First-principles data

compound, space group, functional, result
AcAlSi, "P6̄m2, no. 187", PBEsol, average volume per atom 24.3 Å³/atom
"ZnTe–CdTe alloy (10% CdTe) doped with P to 10^17.05 cm⁻³, grown at 1000 °C, anion share 0 and a hydrogen partial pressure of 10^0 bar, with a post-growth anneal at 400 °C", -, r2SCAN, base-10 logarithm of the hole concentration per cm³ 17.77; acceptor binding energy 0.0452 eV; log10 of the compensating charge concentration in cm⁻³ 13.9; solute supersaturation Δμ -1.45 eV
YCuSe2, P3m1, r²SCAN, average volume per atom 23.1 Å³/atom
BeGa2I4, P21, r²SCAN, calculated density 4.34 g cm⁻³; energy above the convex hull of competing phases 68 meV/atom; cohesion energy 2.52 eV/atom
NiBe₄Al, "F4̄3m, no. 216", BEEF-vdW, ΔEf -0.29 eV/atom
Ba₂YAgSi₂ (001), "P4̄m2, no. 115", r2SCAN+rVV10, surface energy σ 0.41 J m-2
"4H-SiC, doped with 10^17.8 cm⁻³ Al, grown at 1500 °C with anion share 1", -, HSE06 defect energies in mass action, base-10 logarithm of the hole concentration per cm³ 16.91; solute supersaturation Δμ -0.997 eV
Si-polar 3C-SiC(111) with adsorbed fluorine, -, r2SCAN, IE 8.54 eV